Computed values

Crystal	Symmetry	Case	Theory	Remark	Result
monoclinic HfO2	-	silver interstitial, most favourable atomic arrangement for each defect charge	HSE	not checked against measurements	ΔE_form at ε_vol = -1.5% (hydrostatic), q = +1, E_F at VBM 213 meV; ΔE_form at ε_vol = +1.5% (hydrostatic), q = +1, E_F at VBM -223 meV; strain-induced shift in formation energy under -2% in-plane biaxial strain on (001), q = +1, E_F = E_VBM 324 meV; strain-induced shift in formation energy under +2% in-plane biaxial strain on (001), q = +1, E_F = E_VBM -354 meV; ΔE_f (q = +1, E_F = E_VBM) at -1% strain under uniaxial stress along [100] 49 meV; ΔE_f (q = +1, E_F = E_VBM) at +1% strain under uniaxial stress along [100] -48 meV
α-quartz SiO2	No. 154	iridium interstitial, most favourable atomic arrangement for each defect charge	HSE	the supercell may bias an open shell's anisotropy; not checked against measurements	change in defect formation energy at -1.5% volumetric strain under hydrostatic deformation, charge state 0 95 meV; change in defect formation energy at +1.5% volumetric strain under hydrostatic deformation, charge state 0 -92 meV; ΔE_form (-2% biaxial strain, (001) plane, q = 0) 185 meV; ΔE_form (+2% biaxial strain, (001) plane, q = 0) -185 meV; E_form(ε = -1%) − E_form(ε = 0), uniaxial σ ∥ [100], q = 0, lowest-energy orientation 28 meV; E_form(ε = +1%) − E_form(ε = 0), uniaxial σ ∥ [100], q = 0, lowest-energy orientation -63 meV
HfZrO4 (hafnium zirconium oxide)	No. 7	oxygen divacancy (Vac_O–Vac_O), alloy with ordered site occupancies, energetically preferred defect structure taken separately for each charge	HSE	the supercell may bias an open shell's anisotropy; not checked against measurements	ΔE_form at ε_vol = -1.5% (hydrostatic), q = +1, E_F at VBM -70 meV; ΔE_form at ε_vol = +1.5% (hydrostatic), q = +1, E_F at VBM 54 meV; strain-induced shift in formation energy under -2% in-plane biaxial strain on (001), q = +1, E_F = E_VBM -157 meV; ΔE_f (q = +1, E_F = E_VBM) at -1% strain under uniaxial stress along [100] -2 meV; ΔE_f (q = +1, E_F = E_VBM) at +1% strain under uniaxial stress along [100] -5 meV
zinc-blende SiGe	-	chromium interstitial, alloy with ordered site occupancies, energetically preferred defect structure taken separately for each charge	HSE	not checked against measurements	ΔE_form at ε_vol = -1.5% (hydrostatic), q = +1, E_F at VBM 93 meV; ΔE_form at ε_vol = +1.5% (hydrostatic), q = +1, E_F at VBM -89 meV; strain-induced shift in formation energy under -2% in-plane biaxial strain on (001), q = +1, E_F = E_VBM 258 meV; strain-induced shift in formation energy under +2% in-plane biaxial strain on (001), q = +1, E_F = E_VBM 19 meV; ΔE_f (q = +1, E_F = E_VBM) at -1% strain under uniaxial stress along [110] 108 meV; ΔE_f (q = +1, E_F = E_VBM) at +1% strain under uniaxial stress along [110] 4 meV
InGaZnO4 (indium gallium zinc oxide)	No. 10	fluorine–lithium defect pair (F_O–Li_Zn), cation-ordered structure, lowest-energy configuration for each charge state	HSE	not checked against measurements	change in defect formation energy at -1.5% volumetric strain under hydrostatic deformation, charge state 0 -32 meV; change in defect formation energy at +1.5% volumetric strain under hydrostatic deformation, charge state 0 19 meV; ΔE_form (-2% biaxial strain, (001) plane, q = 0) 58 meV; ΔE_form (+2% biaxial strain, (001) plane, q = 0) -68 meV; change in defect formation energy at -1% strain under uniaxial stress along [100], charge state 0 12 meV; change in defect formation energy at +1% strain under uniaxial stress along [100], charge state 0 -14 meV
MgO (magnesium oxide)	No. 225	fluorine–nitrogen defect pair (F_O–N_O), most favourable atomic arrangement for each defect charge	HSE	the pair may not be bound; the supercell may bias an open shell's anisotropy; not checked against measurements	ΔE_form at ε_vol = -1.5% (hydrostatic), q = +2, E_F at VBM 121 meV; ΔE_form at ε_vol = +1.5% (hydrostatic), q = +2, E_F at VBM -120 meV; formation energy relative to the unstrained crystal at -2% biaxial strain in the (001) plane, most stable orientation, defect charge +2, Fermi energy at the valence band edge 290 meV; formation energy relative to the unstrained crystal at +2% biaxial strain in the (001) plane, most stable orientation, defect charge +2, Fermi energy at the valence band edge -186 meV; E_form(ε = -1%) − E_form(ε = 0), uniaxial σ ∥ [110], q = +2, E_F = E_V, lowest-energy orientation 81 meV; E_form(ε = +1%) − E_form(ε = 0), uniaxial σ ∥ [110], q = +2, E_F = E_V, lowest-energy orientation 20 meV
cubic In2O3	-	carbon–fluorine defect pair (C_O–F_O), most favourable atomic arrangement for each defect charge	HSE	the pair may not be bound; not checked against measurements	ΔE_form at ε_vol = -1.5% (hydrostatic), q = +3, E_F at VBM 252 meV; ΔE_form at ε_vol = +1.5% (hydrostatic), q = +3, E_F at VBM -261 meV; formation energy relative to the unstrained crystal at -2% biaxial strain in the (001) plane, most stable orientation, defect charge +3, Fermi energy at the valence band edge 193 meV; formation energy relative to the unstrained crystal at +2% biaxial strain in the (001) plane, most stable orientation, defect charge +3, Fermi energy at the valence band edge -464 meV; E_form(ε = -1%) − E_form(ε = 0), uniaxial σ ∥ [110], q = +3, E_F = E_V, lowest-energy orientation -16 meV; E_form(ε = +1%) − E_form(ε = 0), uniaxial σ ∥ [110], q = +3, E_F = E_V, lowest-energy orientation -79 meV
diamond cubic Si	Fd-3m	Zn on Si's site next to interstitial Cu, in its lowest form at each charge	HSE	-	change in defect formation energy at -1.5% volumetric strain under hydrostatic deformation, charge state 0 78 meV; change in defect formation energy at +1.5% volumetric strain under hydrostatic deformation, charge state 0 -78 meV; change in defect formation energy at -2% biaxial strain in the (001) plane, most favorable orientation, charge state 0 41 meV; change in defect formation energy at +2% biaxial strain in the (001) plane, most favorable orientation, charge state 0 -203 meV; E_form(ε = -1%) − E_form(ε = 0), uniaxial σ ∥ [110], q = 0, lowest-energy orientation -32 meV; E_form(ε = +1%) − E_form(ε = 0), uniaxial σ ∥ [110], q = 0, lowest-energy orientation -62 meV
A-La2O3	-	hydrogen–hydrogen defect pair (H_i–H_i), most favourable atomic arrangement for each defect charge	HSE	the pair may not be bound; not checked against measurements	ΔE_form at ε_vol = -1.5% (hydrostatic), q = -2, E_F at VBM 80 meV; ΔE_form at ε_vol = +1.5% (hydrostatic), q = -2, E_F at VBM -88 meV; strain-induced shift in formation energy under -2% in-plane biaxial strain on (001), q = -2, E_F = E_VBM 290 meV; strain-induced shift in formation energy under +2% in-plane biaxial strain on (001), q = -2, E_F = E_VBM -473 meV; E_form(ε = -1%) − E_form(ε = 0), uniaxial σ ∥ [100], q = -2, E_F = E_V, lowest-energy orientation -46 meV; E_form(ε = +1%) − E_form(ε = 0), uniaxial σ ∥ [100], q = -2, E_F = E_V, lowest-energy orientation -68 meV
3C-SiC	No. 216	carbon self-interstitial, most favourable atomic arrangement for each defect charge	HSE	not checked against measurements	ΔE_form at ε_vol = -1.5% (hydrostatic), q = +2, E_F at VBM 245 meV; ΔE_form at ε_vol = +1.5% (hydrostatic), q = +2, E_F at VBM -238 meV; formation energy relative to the unstrained crystal at -2% biaxial strain in the (001) plane, most stable orientation, defect charge +2, Fermi energy at the valence band edge 450 meV; formation energy relative to the unstrained crystal at +2% biaxial strain in the (001) plane, most stable orientation, defect charge +2, Fermi energy at the valence band edge -192 meV; E_form(ε = -1%) − E_form(ε = 0), uniaxial σ ∥ [110], q = +2, E_F = E_V, lowest-energy orientation 213 meV; E_form(ε = +1%) − E_form(ε = 0), uniaxial σ ∥ [110], q = +2, E_F = E_V, lowest-energy orientation -58 meV
zinc-blende GaAs	No. 216	boron–oxygen defect pair (B_Ga–O_As), most favourable atomic arrangement for each defect charge	HSE	-	ΔE_form at ε_vol = -1.5% (hydrostatic), q = +1, E_F at VBM -52 meV; ΔE_form at ε_vol = +1.5% (hydrostatic), q = +1, E_F at VBM 32 meV; formation energy relative to the unstrained crystal at -2% biaxial strain in the (001) plane, most stable orientation, defect charge +1, Fermi energy at the valence band edge -194 meV; formation energy relative to the unstrained crystal at +2% biaxial strain in the (001) plane, most stable orientation, defect charge +1, Fermi energy at the valence band edge 80 meV; E_form(ε = -1%) − E_form(ε = 0), uniaxial σ ∥ [110], q = +1, E_F = E_V, lowest-energy orientation -12 meV; E_form(ε = +1%) − E_form(ε = 0), uniaxial σ ∥ [110], q = +1, E_F = E_V, lowest-energy orientation 1 meV
hexagonal GaN	-	fluorine interstitial, most favourable atomic arrangement for each defect charge	HSE	not checked against measurements	ΔE_form at ε_vol = -1.5% (hydrostatic), q = -1, E_F at VBM 158 meV; ΔE_form at ε_vol = +1.5% (hydrostatic), q = -1, E_F at VBM -154 meV; strain-induced shift in formation energy under -2% in-plane biaxial strain on (001), q = -1, E_F = E_VBM 254 meV; strain-induced shift in formation energy under +2% in-plane biaxial strain on (001), q = -1, E_F = E_VBM -386 meV; E_form(ε = -1%) − E_form(ε = 0), uniaxial σ ∥ [100], q = -1, E_F = E_V, lowest-energy orientation 6 meV; E_form(ε = +1%) − E_form(ε = 0), uniaxial σ ∥ [100], q = -1, E_F = E_V, lowest-energy orientation -79 meV
wurtzite AlN	-	boron–hydrogen defect pair (B_Al–H_i), most favourable atomic arrangement for each defect charge	HSE	not checked against measurements	ΔE_form at ε_vol = -1.5% (hydrostatic), q = +1, E_F at VBM -65 meV; ΔE_form at ε_vol = +1.5% (hydrostatic), q = +1, E_F at VBM 61 meV; strain-induced shift in formation energy under -2% in-plane biaxial strain on (001), q = +1, E_F = E_VBM -242 meV; strain-induced shift in formation energy under +2% in-plane biaxial strain on (001), q = +1, E_F = E_VBM 201 meV; E_form(ε = -1%) − E_form(ε = 0), uniaxial σ ∥ [100], q = +1, E_F = E_V, lowest-energy orientation -127 meV; E_form(ε = +1%) − E_form(ε = 0), uniaxial σ ∥ [100], q = +1, E_F = E_V, lowest-energy orientation -2 meV
monoclinic ZrO2	No. 14	substitutional hafnium on the zirconium site, most favourable atomic arrangement for each defect charge	HSE	not checked against measurements	change in defect formation energy at -1.5% volumetric strain under hydrostatic deformation, charge state 0 -8 meV; change in defect formation energy at +1.5% volumetric strain under hydrostatic deformation, charge state 0 9 meV; ΔE_form (-2% biaxial strain, (001) plane, q = 0) -13 meV; ΔE_form (+2% biaxial strain, (001) plane, q = 0) 17 meV; change in defect formation energy at -1% strain under uniaxial stress along [100], charge state 0 -2 meV; change in defect formation energy at +1% strain under uniaxial stress along [100], charge state 0 3 meV
rock-salt TiN	-	substitutional lithium on the titanium site	GGA-PBEsol	not checked against measurements	hydrostatic strain-induced shift in formation energy at ΔV/V = -1.5% -60 meV; hydrostatic strain-induced shift in formation energy at ΔV/V = +1.5% 52 meV; strain-induced change in formation energy, (001) biaxial strain of -2% -161 meV; strain-induced change in formation energy, (001) biaxial strain of +2% 86 meV; ΔE_f at -1% strain under uniaxial stress along [100] -28 meV; ΔE_f at +1% strain under uniaxial stress along [100] 21 meV
fluorite CaF2	-	calcium–fluorine divacancy (Vac_Ca–Vac_F), most favourable atomic arrangement for each defect charge	HSE	the supercell may bias an open shell's anisotropy; not checked against measurements	change in defect formation energy at -1.5% volumetric strain under hydrostatic deformation, charge state 0 38 meV; change in defect formation energy at +1.5% volumetric strain under hydrostatic deformation, charge state 0 -54 meV; change in defect formation energy at -2% biaxial strain in the (001) plane, most favorable orientation, charge state 0 -30 meV; change in defect formation energy at +2% biaxial strain in the (001) plane, most favorable orientation, charge state 0 -246 meV; E_form(ε = -1%) − E_form(ε = 0), uniaxial σ ∥ [110], q = 0, lowest-energy orientation -10 meV; E_form(ε = +1%) − E_form(ε = 0), uniaxial σ ∥ [110], q = 0, lowest-energy orientation -42 meV
zinc-blende GaP	-	nitrogen–vacancy defect pair (N_P–Vac_P), most favourable atomic arrangement for each defect charge	HSE	not checked against measurements	ΔE_form at ε_vol = -1.5% (hydrostatic), q = +1, E_F at VBM -239 meV; ΔE_form at ε_vol = +1.5% (hydrostatic), q = +1, E_F at VBM 216 meV; formation energy relative to the unstrained crystal at -2% biaxial strain in the (001) plane, most stable orientation, defect charge +1, Fermi energy at the valence band edge -453 meV; formation energy relative to the unstrained crystal at +2% biaxial strain in the (001) plane, most stable orientation, defect charge +1, Fermi energy at the valence band edge 309 meV; E_form(ε = -1%) − E_form(ε = 0), uniaxial σ ∥ [110], q = +1, E_F = E_V, lowest-energy orientation -113 meV; E_form(ε = +1%) − E_form(ε = 0), uniaxial σ ∥ [110], q = +1, E_F = E_V, lowest-energy orientation 54 meV
monoclinic Ga2O3	-	substitutional gold on the gallium site, most favourable atomic arrangement for each defect charge	HSE	the supercell may bias an open shell's anisotropy; not checked against measurements	ΔE_form at ε_vol = -1.5% (hydrostatic), q = +1, E_F at VBM 101 meV; ΔE_form at ε_vol = +1.5% (hydrostatic), q = +1, E_F at VBM -99 meV; strain-induced shift in formation energy under -2% in-plane biaxial strain on (001), q = +1, E_F = E_VBM 184 meV; strain-induced shift in formation energy under +2% in-plane biaxial strain on (001), q = +1, E_F = E_VBM -96 meV; ΔE_f (q = +1, E_F = E_VBM) at -1% strain under uniaxial stress along [100] -12 meV; ΔE_f (q = +1, E_F = E_VBM) at +1% strain under uniaxial stress along [100] 14 meV
wurtzite ZnO	-	vacancy–hydrogen defect pair (Vac_Zn–H_i), most favourable atomic arrangement for each defect charge	HSE	not checked against measurements	change in defect formation energy at -1.5% volumetric strain under hydrostatic deformation, charge state 0 21 meV; change in defect formation energy at +1.5% volumetric strain under hydrostatic deformation, charge state 0 -43 meV; ΔE_form (-2% biaxial strain, (001) plane, q = 0) -10 meV; ΔE_form (+2% biaxial strain, (001) plane, q = 0) -89 meV; E_form(ε = -1%) − E_form(ε = 0), uniaxial σ ∥ [100], q = 0, lowest-energy orientation -5 meV; E_form(ε = +1%) − E_form(ε = 0), uniaxial σ ∥ [100], q = 0, lowest-energy orientation -18 meV
hcp Co	No. 194	platinum at a substitutional site	RPBE	this method missed its lab check	hydrostatic strain-induced shift in formation energy at ΔV/V = -1.5% 113 meV; hydrostatic strain-induced shift in formation energy at ΔV/V = +1.5% -107 meV; strain-induced change in formation energy, (001) biaxial strain of -2% 258 meV; strain-induced change in formation energy, (001) biaxial strain of +2% -216 meV; ΔE_f at -1% strain under uniaxial stress along [100] 35 meV; ΔE_f at +1% strain under uniaxial stress along [100] -31 meV
diamond (C)	-	boron-vacancy complex (B_C–Vac_C), most favourable atomic arrangement for each defect charge	HSE	-	ΔE_form at ε_vol = -1.5% (hydrostatic), q = -1, E_F at VBM 45 meV; ΔE_form at ε_vol = +1.5% (hydrostatic), q = -1, E_F at VBM -58 meV; formation energy relative to the unstrained crystal at -2% biaxial strain in the (001) plane, most stable orientation, defect charge -1, Fermi energy at the valence band edge -118 meV; formation energy relative to the unstrained crystal at +2% biaxial strain in the (001) plane, most stable orientation, defect charge -1, Fermi energy at the valence band edge -452 meV; E_form(ε = -1%) − E_form(ε = 0), uniaxial σ ∥ [110], q = -1, E_F = E_V, lowest-energy orientation -99 meV; E_form(ε = +1%) − E_form(ε = 0), uniaxial σ ∥ [110], q = -1, E_F = E_V, lowest-energy orientation -159 meV
CaF2-type NiSi2	-	substitutional zirconium on the nickel site	GGA-PBEsol	not checked against measurements	hydrostatic strain-induced shift in formation energy at ΔV/V = -1.5% 285 meV; hydrostatic strain-induced shift in formation energy at ΔV/V = +1.5% -288 meV; ΔE_f at -1% strain under uniaxial stress along [100] 33 meV; ΔE_f at +1% strain under uniaxial stress along [100] -29 meV
fcc Ag	-	niobium at a substitutional site	GGA-PBEsol	this method missed its lab check	hydrostatic strain-induced shift in formation energy at ΔV/V = -1.5% 17 meV; hydrostatic strain-induced shift in formation energy at ΔV/V = +1.5% -14 meV; strain-induced change in formation energy, (111) biaxial strain of -2% 30 meV; strain-induced change in formation energy, (111) biaxial strain of +2% -5 meV; ΔE_f at -1% strain under uniaxial stress along [100] 0 meV; ΔE_f at +1% strain under uniaxial stress along [100] -4 meV
alpha-Al2O3	R-3c	vacancy of O next to a vacancy of O, in its lowest form at each charge	HSE	the supercell may bias an open shell's anisotropy; not checked against measurements	ΔE_form at ε_vol = -1.5% (hydrostatic), q = +1, E_F at VBM -6 meV; ΔE_form at ε_vol = +1.5% (hydrostatic), q = +1, E_F at VBM -6 meV; strain-induced shift in formation energy under -2% in-plane biaxial strain on (001), q = +1, E_F = E_VBM -24 meV; strain-induced shift in formation energy under +2% in-plane biaxial strain on (001), q = +1, E_F = E_VBM 131 meV; E_form(ε = -1%) − E_form(ε = 0), uniaxial σ ∥ [100], q = +1, E_F = E_V, lowest-energy orientation -17 meV; E_form(ε = +1%) − E_form(ε = 0), uniaxial σ ∥ [100], q = +1, E_F = E_V, lowest-energy orientation 15 meV
anatase (TiO2)	-	substitutional manganese on the titanium site, most favourable atomic arrangement for each defect charge	HSE	the supercell may bias an open shell's anisotropy; not checked against measurements	ΔE_form at ε_vol = -1.5% (hydrostatic), q = -2, E_F at VBM 142 meV; strain-induced shift in formation energy under -2% in-plane biaxial strain on (001), q = -2, E_F = E_VBM 364 meV; ΔE_f (q = -2, E_F = E_VBM) at -1% strain under uniaxial stress along [100] 80 meV
BN	No. 216	substitutional nickel on the boron site, most favourable atomic arrangement for each defect charge	HSE	not checked against measurements	ΔE_form at ε_vol = -1.5% (hydrostatic), q = +1, E_F at VBM 307 meV; ΔE_form at ε_vol = +1.5% (hydrostatic), q = +1, E_F at VBM -299 meV; formation energy relative to the unstrained crystal at -2% biaxial strain in the (001) plane, most stable orientation, defect charge +1, Fermi energy at the valence band edge 653 meV; formation energy relative to the unstrained crystal at +2% biaxial strain in the (001) plane, most stable orientation, defect charge +1, Fermi energy at the valence band edge -590 meV; E_form(ε = -1%) − E_form(ε = 0), uniaxial σ ∥ [110], q = +1, E_F = E_V, lowest-energy orientation 152 meV; E_form(ε = +1%) − E_form(ε = 0), uniaxial σ ∥ [110], q = +1, E_F = E_V, lowest-energy orientation -144 meV